r2SCAN predicts that Si_Ga near the a-SiO2/a-InGaZnO4 interface (3.0 Å into the amorphous InGaZnO4 from interface 2, at a site bonded to 4 O) (remark: one site in one model; shallow levels aren't counted) has a stable charge across the gap of amorphous InGaZnO4 of 1 e.